DFT results

| Crystal | Symmetry | Case | observed | Method | Remark | E_surf [J/m2] |
|---|---|---|---|---|---|---|
| KErTe₂ | R-3m | (10-11) surface | - | r2SCAN+rVV10 | - | 0.56 |
| CuHg₂Te₃ | Imm2 | (1 2 1) surface | - | r2SCAN+rVV10 | - | 0.40 |
| BiGa₂₆N₂₇ | Fm-3m | (1 1 0) surface | - | r²SCAN | may be polar | 1.11 |
| Cu16Al15AsSe16S16 | C2 | (011) surface | - | r²SCAN | - | 0.49 |
| bcc iron | - | (2 1 1) surface | Fe (δ, Im-3m): mean surface energy = 2.22 J/m² (high temperature, near melting point) | r²SCAN | - | 2.58 |
| La2O | P4/mmm | (001) surface | - | r²SCAN | - | 0.77 |
| InZr₃N₂ | P6₃/mmc | (20-21) surface | - | r²SCAN | - | 1.62 |
| Fe₂NiB | Pnma | (1 1 1) surface | - | r²SCAN | - | 2.43 |